First-principles data

crystal; space group; case; functional; WF [eV]
InIr2Sc; No. 225; (110) face; DFT (r2SCAN); 4.36